tetragonal IrLiSn4 (I4/mcm), crystal structure from r2SCAN by LAK → mean Fermi velocity vF 6.28 ×10⁵ m/s
single Pd adatom on a free-standing pristine 1T-TiS2 monolayer, at the saddle point for penetration through the sheet by r²SCAN+rVV10 → distance from the sheet's mid-plane 0.15 angstrom, atoms-in-molecules (AIM) charge on Pd -0.05 e, Hirshfeld magnetic moment of Pd 0.00 μB, total spin moment of the cell 0 μB, r_min(Pd–S) 2.29 angstrom, r_min(Pd–Ti) 2.38 angstrom